Simulation summary

Formula; Space group; System; Method; Remark; Average DOS within approximately ±0.4 eV of the Fermi level [states/eV per atom]
TaWGe2Si2; Cm; -; LAK; -; 0.231
ordered Ta0.2Nb0.8N; P-6m2, hexagonal; C(N) defect (site 3 of 3), doped with 5% carbon; PBEsol; -; 0.214
SiAl2; I4/mmm, tetragonal; Ni(Al) defect, 1 out of 18; LDA; -; 0.404
NiAs-type CuSn; P6_3/mmc, hexagonal; Au(Cu) defect, doped with 6.25% gold; LDA; -; 0.305
CaGaGe; P63/mmc; neutral Ge-on-Ga antisite, 36-atom cell; PBEsol; -; 0.234
Zr5HfN6; P-6m2, hexagonal; C(N) defect (site 1 of 3), doped with 16.7% carbon; optB88-vdW; -; 0.271
TlLi3Te2Se; P4/mmm, tetragonal; -; PBE; -; 0.340
ordered Sn0.3Si0.2Ge0.5; R3m, rhombohedral; -; LAK; -; 0.030
WN; P63/mmc; neutral N vacancy, 32-atom cell; PBEsol; -; 0.357
AuPt4; C2/m, monoclinic; -; PBEsol; doubtful; 1.215
WHfO4; Pc, monoclinic; -; SCAN; -; 0.325
Sn2Si4C5Ge; Pm, monoclinic; -; PBEsol; -; 0.101
NiCo3Si8; Cmmm, orthorhombic; neutral V(Si) defect (next to 3 Co and 1 Ni), cell size N_atoms = 24; r²SCAN; -; 0.340
zinc-blende HfN; -; B(N) defect, 1 out of 16; PBEsol; -; 0.324
Sn4Ge3Si3; Imm2; Al substituting for Sn (next to 2 Si and 2 Sn), 25% Al; PBE; -; 0.169
rock-salt TiN; Fm-3m, cubic; -; LDA; -; 0.384